DFT results

Compound; Symmetry; Functional; Result; experimental value
orthorhombic BaCaGa4O8; Imm2, #44; DFT-HSE06; "electronic permittivity 3.16; refractive index 1.78; birefringence 0.039; reflectance below the gap 0.079; electronic polarisability 19.5 Å³ per formula unit"; -
trigonal InMoO4; P-3m1, #164; r2SCAN+U; "electronic permittivity 3.46; ionic permittivity 15.5; refractive index 1.86; birefringence 0.099; reflectance below the gap 0.091; electronic polarisability 11.7 Å³ per formula unit"; -
Mg2SnSiP4; I-4; DFT-r2SCAN; "electronic permittivity 7.97; ionic permittivity 2.53; refractive index 2.82; birefringence 0.089; reflectance below the gap 0.227; electronic polarisability 30.6 Å³ per formula unit"; -
FeCl2; C2/m; r2SCAN+U+rVV10 and HSE06; "electronic permittivity 3.36; ionic permittivity 2.79; refractive index 1.83; birefringence 0.197; reflectance below the gap 0.086; electronic polarisability 6.79 Å³ per formula unit"; FeCl2 (lawrencite, R-3m): refractive index 1.567 (at 589 nm, hexagonal crystal)
orthorhombic Ba3AlS4Cl; Pnma, #62; r2SCAN and r2SCAN+rVV10; "electronic permittivity 4.34; ionic permittivity 7.80; refractive index 2.08; birefringence 0.039; reflectance below the gap 0.124; electronic polarisability 31.0 Å³ per formula unit"; -
monoclinic MgBe2S3; Cc, #9; DFT-r2SCAN; "electronic permittivity 4.55; ionic permittivity 2.79; refractive index 2.13; birefringence 0.006; reflectance below the gap 0.131; electronic polarisability 13.1 Å³ per formula unit"; -
monoclinic MgZn2Te3; Cc, #9; DFT-HSE06; "electronic permittivity 6.45; refractive index 2.54; birefringence 0.007; reflectance below the gap 0.189; electronic polarisability 27.6 Å³ per formula unit"; -
Si; I-43m; DFT-HSE06; "electronic permittivity 10.2; refractive index 3.20; birefringence 0.000; reflectance below the gap 0.275; electronic polarisability 3.99 Å³ per formula unit"; Si (Fd-3m): electronic permittivity 11.8 (298 K), refractive index 3.42 (infrared)